DFT results

* Ti₆CSb₂ (space group P6̄2m, No. 189): DFT-PBEsol (remark: doubtful) electrical resistivity at 300 K 131 μΩ·cm
* In₄Al₃N₇ (space group R3m, No. 160): SOGGA11 computed bandgap 0.5 eV
* In₄Al₂AsSb₅ (space group P3m1, No. 156): PET-MAD-S 1.6 (machine-learned potential) mean atomic volume 32 Å^3/atom
* Ba₂AgAuO₄ (space group C2/m, No. 12): r2SCAN+D4 CBM effective mass 0.71 mₑ
* ZnSc2GeN4 (space group I-4): DFT-PBEsol Hill-averaged shear modulus GH 52.57 GPa, E_VRH 142.1 GPa, elastic constant C11 204.0 GPa, elastic constant C12 135.9 GPa, elastic constant C13 140.0 GPa
* LaV₂Si₂C (space group P4/mmm, No. 123): PET-OMAD-S (machine-learned potential) Hill-averaged shear modulus GH 90.12 GPa, E_VRH 223.4 GPa, elastic constant C11 291.6 GPa, elastic constant C12 91.04 GPa, elastic constant C13 73.42 GPa, elastic constant C33 237.3 GPa
* CaZnGe (space group P4/nmm, No. 129): DFT-PBEsol density of states N(E) averaged over approximately EF ± 0.2 eV 0.190 states/eV per atom, Hill-averaged shear modulus GH 37.91 GPa, E_VRH 93.19 GPa, elastic constant C11 115.8 GPa, elastic constant C12 20.62 GPa, elastic constant C13 36.32 GPa
* Ca₄Co (space group Pm3̄m, No. 221): DFT-PBEsol density of states N(E) averaged over approximately EF ± 0.4 eV 1.020 states/eV per atom
* AlInV2O8 (space group C2/m): GW (G0W0 from r2SCAN) computed bandgap 5.3 eV
* LiSbS₂ (space group Pnma, No. 62): HSE06+D3(BJ) (remark: without LO-TO splitting) ω_max(Γ) 482 cm-1
* CsGaS₂ (space group I4/mcm, No. 140): DFT-PBEsol highest zone-center phonon frequency of the computed cell 361.9 cm-1
* PbMoF₆ (space group R3̄, No. 148): BEEF-vdW (remark: doubtful: it includes the strain energy of another functional's geometry) enthalpy of formation -2.5 eV atom⁻¹
* PdTeO₃ (space group P2₁/m, No. 11): r2SCAN+rVV10 average distance from Pd to its 4 nearest neighbors 2.017 angstrom
* CdHgZn₂S₄ (space group P4̄2m, No. 111): MS2 (remark: doubtful: it includes the strain energy of another functional's geometry) enthalpy of formation -0.6 eV atom⁻¹
* Au2InSnSb2 (space group R3m): PET-OMat-S (machine-learned potential) mean atomic volume 26 Å^3/atom
* Ti₂Pt₂Pd₂InAl (space group P4̄m2, No. 115): DFT (LDA) density of states N(E) averaged over approximately EF ± 0.2 eV 0.781 states/eV per atom